Simulation summary

1. (100)-oriented chalcopyrite BeSiAs2 surface: r²SCAN+rVV10 surface energy per unit area 1.26 J/m^2
2. (110)-oriented Hf2ZrN surface [Cmmm]: r2SCAN surface energy per unit area 2.18 J/m^2
3. (105)-oriented PdCuZn3 surface [I4mm]: r2SCAN surface energy per unit area 1.30 J/m^2
4. (111)-oriented chalcopyrite-type zinc tin diphosphide surface: r²SCAN+rVV10 (remark: may be polar) surface energy per unit area 1.11 J/m^2
5. La5IrAu2 [Pbam], (210) surface: r²SCAN+rVV10 surface energy per unit area 0.96 J/m^2
6. Mg3Hg12RuS16 [Fmm2], (010) surface: r²SCAN+rVV10 surface energy per unit area 0.45 J/m^2
7. LiCdInSe3 [P21], (100) surface: r²SCAN+rVV10 surface energy per unit area 0.43 J/m^2
8. (311)-oriented Ce2Ni21B6 surface [Fm-3m], non-spin-polarized: r2SCAN surface energy per unit area 2.20 J/m^2
9. (010)-oriented Hf2B3 surface [Cmcm]: r2SCAN surface energy per unit area 2.24 J/m^2
10. (101)-oriented BaNd2S4 surface [Pnma]: r2SCAN surface energy per unit area 0.66 J/m^2
11. (001)-oriented Zr3Cu4Si4 surface [Immm]: r2SCAN surface energy per unit area 1.88 J/m^2
12. Ga16Al16SbAs31 [Fmm2], (100) surface: r2SCAN surface energy per unit area 0.77 J/m^2
13. (10-11)-oriented Zr3GaC2 surface [P6_3/mmc]: r2SCAN surface energy per unit area 2.09 J/m^2
14. (114)-oriented MgBeTe2 surface [I-42d]: r2SCAN surface energy per unit area 0.53 J/m^2
15. tetrarooseveltite (bismuth orthoarsenate), (114) face: r2SCAN surface energy per unit area 0.64 J/m^2
16. (201)-oriented Ta2NbB2 surface [P4/mbm]: r2SCAN surface energy per unit area 3.10 J/m^2
17. (10-11)-oriented TiWSi surface [P-62m]: r2SCAN surface energy per unit area 2.63 J/m^2
18. AgCdAlTe3 [I-42d], (103) surface: r²SCAN+rVV10 (remark: may be polar) surface energy per unit area 0.48 J/m^2
19. (130)-oriented Ba2AlGe2 surface [Ibam]: r2SCAN surface energy per unit area 0.47 J/m^2
20. (2-1-11)-oriented Sr24Hf5SbO36 surface [P-3]: r2SCAN surface energy per unit area 0.89 J/m^2
21. TmCoGe2 [Cmcm], (001) surface, no spin: r2SCAN surface energy per unit area 1.20 J/m^2
22. (110)-oriented CaSnN2 surface [Pna2_1]: r²SCAN+rVV10 (remark: may be polar) surface energy per unit area 1.57 J/m^2
23. (10-10)-oriented Ni4Ta2O9 surface [P-3c1]: r2SCAN surface energy per unit area 1.20 J/m^2
24. (110)-oriented LaGd3Ta12O36 surface [Cm]: r2SCAN (remark: may be polar) surface energy per unit area 1.62 J/m^2